First-principles data

- NaLiTe₂ (P3m1, trigonal): r²SCAN formation energy -0.81 eV per atom
- PtNiSi (F-43m, cubic), at a pressure of 15 GPa: LDA N(E) within ~0.2 eV of EF 0.570 states/eV per atom, mean Fermi speed 6.995 10⁵ m/s
- CdZn₃Te₄ (Cm, monoclinic): PET-OMat-S (machine-learned potential) average volume per atom 31.1 Å³/atom
- Cs2S3 (Cmc21): PBE+D3(BJ) conduction-band effective mass 0.66 m_0
- Al₃P₂As (Imm2, orthorhombic): r2SCAN+D3(BJ) (remark: doubtful) conduction-band effective mass 0.32 m_0
- 1T-HfSe₂, +4.5% shear, axes [11-20] and [0001]: PBE+D3(BJ) strain energy 2.173 meV/atom, stress in shear 0.632 GPa
- NiCuAl₂ (P-6m2, hexagonal): EAM (force field) (remark: doubtful: it relaxed to a cell whose proportions differ from the given one's by over 8%) compression modulus 74 GPa
- Ca2ScVO6 (I4/m): HSE theoretical band gap 2.92 eV